First-principles data

With PBEsol, we obtain for a Bᵢ center in CuAl₂ (I4/mcm, no. 140) (remark: not checked against measurements) a defect formation energy relative to the lowest-energy B site at the Cu-rich limit where a native defect becomes spontaneous of 0.00 eV, a defect formation energy relative to the lowest-energy B site at the Al-rich limit where a native defect becomes spontaneous of 0.28 eV and a formation energy above that of the most favorable B site, for chemical potentials at the middle of their allowed range of 0.00 eV. With PBEsol, we obtain for a B_{Si} center in PtSi (Pnma, no. 62) (remark: not checked against measurements; the crystal distorts easily, so it may depend on the cell) a defect formation energy relative to the lowest-energy B site at the Pt-rich limit where a native defect becomes spontaneous of 0.00 eV, a defect formation energy relative to the lowest-energy B site at the Si-rich limit where a native defect becomes spontaneous of 0.65 eV and a formation energy above that of the most favorable B site, for chemical potentials at the middle of their allowed range of 0.00 eV. Calculations on off-center B on the Co site in CoSi (P2₁3, no. 198) with r2SCAN (remark: not checked against measurements) yield a defect formation energy relative to the lowest-energy B site at the Co-rich limit where a native defect becomes spontaneous of 3.94 eV, a defect formation energy relative to the lowest-energy B site at the Si-rich limit where a native defect becomes spontaneous of 0.59 eV and a formation energy above that of the most favorable B site, for chemical potentials at the middle of their allowed range of 2.26 eV. With r2SCAN, we obtain for a Bᵢ center in Al (Fm3̄m, no. 225) (remark: not checked against measurements) a ΔEf relative to the most stable B site of 0.00 eV. With PBEsol, we obtain for off-center B on the Ta site in TaSi₂ (P6₂22, no. 180) (remark: not checked against measurements) a defect formation energy relative to the lowest-energy B site at the Ta-rich limit where a native defect becomes spontaneous of 5.55 eV, a defect formation energy relative to the lowest-energy B site at the Si-rich limit where a native defect becomes spontaneous of 0.07 eV and a formation energy above that of the most favorable B site, for chemical potentials at the middle of their allowed range of 2.44 eV. With PBEsol, we obtain for a B_{Si} center in NiSi₂ (Fm3̄m, no. 225) (remark: not checked against measurements; the real crystal may never be dilute in its defects) a defect formation energy relative to the lowest-energy B site at the Ni-rich limit where a native defect becomes spontaneous of 0.00 eV, a defect formation energy relative to the lowest-energy B site at the Si-rich limit where a native defect becomes spontaneous of 1.29 eV and a formation energy above that of the most favorable B site, for chemical potentials at the middle of their allowed range of 0.23 eV. Calculations on B on Si's site in Ni2Si (Pnma) with r2SCAN (remark: not checked against measurements) yield a defect formation energy relative to the lowest-energy B site at the Ni-rich limit where a native defect becomes spontaneous of 0.00 eV, a defect formation energy relative to the lowest-energy B site at the Si-rich limit where a native defect becomes spontaneous of 0.37 eV and a formation energy above that of the most favorable B site, for chemical potentials at the middle of their allowed range of 0.00 eV. Calculations on a Bᵢ center in RhSi (Pnma, no. 62) with r2SCAN (remark: not checked against measurements) yield a defect formation energy relative to the lowest-energy B site at the Rh-rich limit where a native defect becomes spontaneous of 1.76 eV, a defect formation energy relative to the lowest-energy B site at the Si-rich limit where a native defect becomes spontaneous of 0.00 eV and a formation energy above that of the most favorable B site, for chemical potentials at the middle of their allowed range of 0.21 eV. With PBEsol, we obtain for a B_{Si} center in TiSi₂ (Fddd, no. 70) (a < b < c) (remark: not checked against measurements) a defect formation energy relative to the lowest-energy B site at the Ti-rich limit where a native defect becomes spontaneous of 0.24 eV, a defect formation energy relative to the lowest-energy B site at the Si-rich limit where a native defect becomes spontaneous of 2.01 eV and a formation energy above that of the most favorable B site, for chemical potentials at the middle of their allowed range of 1.13 eV. Calculations on a B_{Si} center in VSi₂ (P6₂22, no. 180) with r2SCAN (remark: not checked against measurements) yield a defect formation energy relative to the lowest-energy B site at the V-rich limit where a native defect becomes spontaneous of 0.00 eV, a defect formation energy relative to the lowest-energy B site at the Si-rich limit where a native defect becomes spontaneous of 0.98 eV and a formation energy above that of the most favorable B site, for chemical potentials at the middle of their allowed range of 0.10 eV. Calculations on off-center B on the Ag site in Ag (Fm3̄m, no. 225) with r2SCAN (remark: not checked against measurements) yield a ΔEf relative to the most stable B site of 0.79 eV.